{"compound": "Ga3BSb4", "space_group": "R3m", "method": "DFT-HSE06", "remark": "doubtful: it includes the strain energy of another functional's geometry", "formation energy [eV/atom]": 0.02}
{"compound": "In4SiO8", "space_group": "C2/m", "method": "MACE-MPA-0 (machine-learned potential)", "formation energy [eV/atom]": -1.83}
{"compound": "Ta3TiC2", "space_group": "P-3m1", "method": "MACE-MPA-0 (machine-learned potential)", "formation energy [eV/atom]": -0.66}
{"compound": "Ta3W2Ru", "space_group": "Cmm2", "method": "MACE-MPA-0 (machine-learned potential)", "formation energy [eV/atom]": -0.09}
{"compound": "BaAu2Ga2", "space_group": "I4/mmm", "method": "DFT-HSE06", "remark": "doubtful: it includes the strain energy of another functional's geometry", "formation energy [eV/atom]": -0.56}
{"compound": "CaLaSi2", "space_group": "Pmc21", "method": "r2SCAN+SOC", "formation energy [eV/atom]": -0.69}
{"compound": "HfAg5", "space_group": "P4/mmm", "method": "optB88-vdW", "formation energy [eV/atom]": 0.01}
{"compound": "Ta5MoN6", "space_group": "Imm2", "method": "DFT (LDA)", "remark": "doubtful: it includes the strain energy of another functional's geometry", "formation energy [eV/atom]": -1.43}